Computed values

niobium metal (Nb) (Im-3m), in shear on (112) along [-1-11], other stresses relaxed
functional: RPBE
true shear stress at a shear strain of 1.4%: 0.39 GPa
true shear stress at a shear strain of 3.5%: 0.72 GPa
true shear stress at a shear strain of 7%: 1.91 GPa
true shear stress at a shear strain of 10.5%: 3.44 GPa
true shear stress at a shear strain of 14%: 4.78 GPa
true shear stress at a shear strain of 17.5%: 5.68 GPa

reaction Ni(Cp)* + H* → Ni* + CpH* on Ni/Si-terminated NiSi(111)
functional: rev-vdW-DF2
remark: the saddle is only one stage's, and another may be higher; DFT didn't follow the whole path
Ni-C bond length in the transition state (breaking bond): 2.07 Å
length of the forming C-H bond in the transition state: 1.65 Å
imaginary frequency of the transition state (magnitude, rigid slab): 1068 cm⁻¹
q_ads(TS), net Bader charge: -0.36 e
ZPE correction to the forward barrier: -0.12 eV

In-site W with added H close to the a-Al2O3/a-In3GaZn2O8 interface, 2.5 Å into the amorphous In3GaZn2O8 from interface 1
functional: HISS
remark: one site in one model; includes a wider rearrangement of the stack; its depth differs with its charge; not checked against measurements
detachment energy of hydrogen as a free atom when the Fermi level lies at the valence band edge of amorphous In3GaZn2O8: 6.44 eV
binding energy of H relative to a free H atom (positive if bound), Fermi level at midgap of amorphous In3GaZn2O8: 4.85 eV
H binding energy with EF at the conduction band edge of a-In3GaZn2O8 (free-atom reference, positive = bound): 2.94 eV

amorphous SiO2 with 4.1 OH per nm², carrying the product of O-H* + RuCp2 → O-Ru(C5H5)* + CpH, reaction Ru(C5H5)* + H2 → RuH(C5H5)* + H* (with that H on an atom that held the fragment), 1.45 nm² cell, gas at 10 Pa
functional: transition-state theory on rev-vdW-DF2//r2SCAN+rVV10
remark: not checked against measurements; one patch of a glass that a learned potential made; the precursor's own reaction is doubtful; the product can fall back, so it assumes a further step that takes 1 s; the slab has a lower form
log10 of the net rate per site in s⁻¹ at 150 °C, ignoring competing reactions: -17.5
log10 of the net rate per site in s⁻¹ at 250 °C, ignoring competing reactions: -16.2
log10 of the net rate per site in s⁻¹ at 350 °C, ignoring competing reactions: -15.3
log10 of the net rate per site in s⁻¹ at 450 °C, ignoring competing reactions: -14.7